DFT results

Crystal	System	Theory	Remark	Result
zircon-type ZrSiO4	aluminum-hydrogen pair (Al_Si–H_i), charge 0, C1 symmetry, local vibrational mode: the 2nd highest of 4, a bend or wag of H across its bond to O	DFT-r2SCAN	may lie within the host's longitudinal optical band	harmonic wavenumber 1156 cm-1; harmonic wavenumber (¹⁸O in place of ¹⁶O at an O 0.98 Å from the defect's H) 1154 cm-1
hydroxyl-terminated monoclinic HfO2(-111) with 2.3 terminal and 2.3 bridged OH per nm²	band of the antisymmetric Mo-O stretch of O bonded to Hf and Mo (mixed with the bend of OH bonded to two Hf; the lower in wavenumber of 2 such; one mode per cell) at the reacting site after the step O-H* + O-MoO2Cl* → (O)2MoO2* + HCl (earlier: MoO2Cl2 binds at O-H and loses Cl as HCl), slab model with a cell area of 1.3 nm²	DFT-PBEsol	such values missed their lab check in r2SCAN+rVV10; other bonds also changed, which the equation doesn't show; the product may have lower forms	harmonic wavenumber 696 cm-1
Ge(111) with 100% of its topmost atoms present as Ge–H (one H each)	band of the skeletal bend at Mo bonded to Cl, Ge and two O (one mode per cell) at the reacting site after the step Ge-H* + MoO2Cl2 → Ge-MoO2Cl* + HCl, slab model with a cell area of 1.2 nm²	DFT-PBEsol	the product may have lower forms	harmonic wavenumber 323 cm-1
α-cristobalite SiO2(101) surface with 4.9 single silanol groups per nm²	band of the bend of OH bonded to Si (mixed with the Si-O stretch of OH bonded to Si; the higher in wavenumber of 2 such; one mode per cell) at the reacting site before the step O-HfCl3* + iPrOH → O-HfCl2(OiPr)* + HCl (earlier: HfCl4 binds at O-H and loses Cl as HCl), slab model with a cell area of 1.6 nm²	DFT-PBEsol	such values missed their lab check in r2SCAN+rVV10	harmonic wavenumber 908 cm-1
Mo(110) (clean)	band of the antisymmetric C-H stretch of CH3 bonded to Ga and Mo (one mode per cell) at the reacting site after the step GaMe3 → GaMe2* + Me*, slab model with a cell area of 1.1 nm²	rev-vdW-DF2	such values missed their lab check in r2SCAN+rVV10; the product may have lower forms	harmonic wavenumber 3018 cm-1
β-Si3N4(0001) with 6.0 NH2 and 6.0 NH per nm²	band of the antisymmetric deformation of CH3 bonded to C (mixed with the antisymmetric deformation of CH3 bonded to N; 12 modes per cell) at the reacting site after the step N-H* + Mo(NtBu)2(NMe2)2 → N-Mo(NtBu)2(NMe2)* + HNMe2, 1.5 nm² cell	DFT-PBEsol	such values missed their lab check in r2SCAN+rVV10; the product may have lower forms	harmonic wavenumber (intensity-weighted mean) 1412 cm-1
clean α-Al2O3(0001) surface	band of the antisymmetric N-C stretch of CH3 bonded to N (one mode per cell) at the reacting site after the step SiMe3(NMe2) → SiMe3* + NMe2*, slab model with a cell area of 1.4 nm²	r²SCAN+rVV10	such values missed their lab check in r2SCAN+rVV10; other bonds also changed, which the equation doesn't show; the product may have lower forms	harmonic wavenumber 1176 cm-1; harmonic wavenumber with D in place of H 1173 cm-1
monoclinic Ga2O3	nitrogen-zinc pair (N_O–Zn_Ga), charge +3, at a 4-fold site of Ga and a 3-fold site of O, C1 but nearly Cs symmetry, local vibrational mode: the 2nd highest of 2, an asymmetric O-N-O stretch	DFT-r2SCAN	its lab check passed, but had no case like this; may lie within the host's longitudinal optical band	harmonic wavenumber 834 cm-1; harmonic wavenumber (¹⁵N in place of ¹⁴N at the defect's N) 822 cm-1
anatase TiO2	aluminum-nitrogen pair (Al_Ti–N_O), charge +4, C1 symmetry, local vibrational mode: the highest of 4	RPBE at r²SCAN's lattice	its lab check passed, but had no case like this; the structure may be metastable in r2SCAN	harmonic wavenumber 1283 cm-1
zinc-blende SiC	boron-carbon pair (B_Si–C_Si), 3C polytype, charge 0, Cs symmetry, local vibrational mode: the 3rd highest of 6, mostly of atoms other than the defect's C and B, in a phonon gap	PBEsol at r²SCAN's lattice	its lab check passed, but had no case like this	harmonic wavenumber 699 cm-1
a-InGaZnO4 (6.9 OH/nm²)	gain peak (mostly the antisymmetric C-H stretch of CH3 bonded to Si) in the infrared difference spectrum (after less before, reacting groups only, field normal to the surface, 20 cm-1 line width) of the step O-H* + SiMe3(NMe2) → O-SiMe3* + HNMe2, slab model with a cell area of 1.2 nm²	r²SCAN+rVV10	such values missed their lab check in r2SCAN+rVV10; one small patch, and a learned potential made the glass; the product may have lower forms	harmonic wavenumber 3092 cm-1
Si(001)-(2×1) surface terminated with hydrogen except at the reaction site	band of the Si-C stretch of CH bonded to C and Si (mixed with the motion of the slab's own bonds; 2 modes per cell) at the reacting site after the step C2H2(g) → C2H2* (at the two atoms of one dimer (bare Si and bare Si)), slab model with a cell area of 2.4 nm²	r²SCAN+rVV10	the product may have lower forms	harmonic wavenumber (as seen by a field normal to the surface) 694 cm-1; harmonic wavenumber (as seen by a field parallel to the surface) 714 cm-1